Calculated properties

We ran DD-PBE0 on HSE06 geometries on a complex of C incorporated on the O sublattice and Mg incorporated on the Hf sublattice (CO–MgHf) in baddeleyite-type hafnium oxide (charge -1, spin 1/2, on the O site with 3 Hf at a mean 2.08 Å, about C1 symmetry, nucleus: O with 4 Hf at 2.15 to 2.22 Å, 2.65 Å from the atom with the most spin) (remark: this charge is never the stable one) and found that its isotropic ¹⁷O HFCC is -15.7 MHz, its ¹⁷O dipolar hyperfine coupling T (A∥ = a$_{iso}$ + 2T) is -5.19 MHz and its ∫(ρ↑ − ρ↓) dV over the atom's Voronoi cell is 0.033 electrons.
We ran HSE06 on Ca on Al's site next to Ga on Al's site in alpha-Al2O3 [R-3c] (charge 0, spin 1/2, about C1 symmetry, nucleus: O with 2 Al at 1.87 to 1.93 Å, 1 Ga at 1.93 Å and 1 Ca at 2.15 Å, 2.18 Å from the atom with the most spin) and found that its isotropic ¹⁷O HFCC is -61.0 MHz, its ¹⁷O dipolar hyperfine coupling T (A∥ = a$_{iso}$ + 2T) is -61.2 MHz, its ¹⁷O quadrupole coupling constant is -5.28 MHz, its asymmetry parameter η is 0.31, its ∫(ρ↑ − ρ↓) dV over the atom's Voronoi cell is 0.364 electrons and its site-projected net spin of s character (PAW sphere) is 0.010 electrons.
We ran HSE06 on Ru incorporated on the Zr sublattice (RuZr) in monoclinic zirconia [P2$_{1}$/c, No. 14] (charge 0, spin 1, about C1 symmetry, nucleus: O with 1 Ru at 2.06 Å and 3 Zr at 2.18 to 2.31 Å, 2.06 Å from the atom with the most spin) and found that its isotropic ¹⁷O HFCC is -5.63 MHz, its ¹⁷O dipolar hyperfine coupling T (A∥ = a$_{iso}$ + 2T) is 3.52 MHz, its ¹⁷O quadrupole coupling constant is -2.73 MHz, its asymmetry parameter η is 0.21, its ∫(ρ↑ − ρ↓) dV over the atom's Voronoi cell is 0.074 electrons and its site-projected net spin of s character (PAW sphere) is 0.002 electrons.